Simulation summary

Pt3Cu–a-HfO2 interface
functional: DFT-r2SCAN
remark: a learned potential made the glass
vacuum WF of the gate electrode with the dielectric removed: 4.98 eV
work of separation with slabs frozen at the interface geometry: 1.70 J/m²